Simulation summary

CeSF (P4/nmm)
functional: PBE
total magnetic moment per atom: 0.0 Bohr magnetons per atom

FeMnO4Zn (C2/c, No. 15)
functional: r²SCAN+U
remark: the magnetic order is undecided
total magnetic moment per atom: 0.1 Bohr magnetons per atom

Li2Mn2O12S3 (Fmm2, No. 42)
functional: r²SCAN
total magnetic moment per atom: 0.0 Bohr magnetons per atom

tetratantalum hafnium pentacarbide (HfTa4C5) (C2/m, No. 12)
functional: r²SCAN
total magnetic moment per atom: 0.0 Bohr magnetons per atom

BNNi2O6 (R32, No. 155)
functional: r²SCAN+U
total magnetic moment per atom: 0.0 Bohr magnetons per atom

B2FO4Sb (P3_1, No. 144)
functional: r²SCANh
total magnetic moment per atom: 0.0 Bohr magnetons per atom

ZrZn2 (P63/mmc)
functional: r²SCAN
total magnetic moment per atom: 0.0 Bohr magnetons per atom
experiment: ZrZn2 (Fd-3m): saturation moment per atom = 0.0567 μB

SrAlBO4 (P21/c)
functional: r²SCAN
total magnetic moment per atom: 0.0 Bohr magnetons per atom